Within PBE, RhPtO4 in Cmmm is found to have a length of lattice vector a of 6.425 Å, a unit-cell parameter b of 6.481 Å, a c-axis length of 3.161 Å, a crystal density of 9.134 g cm⁻³, a mean nearest-neighbor separation of 1.989 Å and an average distance d_avg from Rh to the 6 nearest atoms of 1.998 Å.
Within PBE, the (110) facet of thortveitite (Sc2Si2O7) in C2/m (15.2 Å film) (remark: doubtful: it includes the strain energy of another functional's geometry) is found to have a γ_surf of 0.80 J m-2.
Within r2SCAN, the (010) surface of Sr3Fe2O5 in Immm (5.7 Å film) (remark: doubtful: it includes the strain energy of another functional's geometry) is found to have a γ_surf of 0.93 J m-2.
The (11-20) surface of InAlN2 in P3m1 (8.3 Å film) was studied in PET-OMat-S (machine-learned potential), where its γ_surf equals 1.33 J m-2.
Within PET-OMat-S (machine-learned potential), rhombohedral In2CTe in R3m (remark: without LO-TO splitting) is found to have a top zone-centre optical mode of 473 cm^-1.
A Mg substitutional on Na in cubic NaBaSrO6Cl in F-43m (1 in 4) was studied in PBEsol, where its length of lattice vector a equals 7.878 Å, its mean dopant-site bond length (CN = 6) equals 2.123 Å and its atomic volume change ΔΩ/Ω0 equals -0.605 %.
Within LDA, the (111) facet of cuprite (Cu2O) (4.8 Å film) is found to have a calculated minimum direct band gap of 0.863 eV. In the lab, bulk Cu2O (Pn-3m) shows a band gap of 2.17 eV (300 K, direct).
α-Ga was studied in PBE (remark: doubtful), where its average Fermi velocity equals 7.248 10⁵ m/s.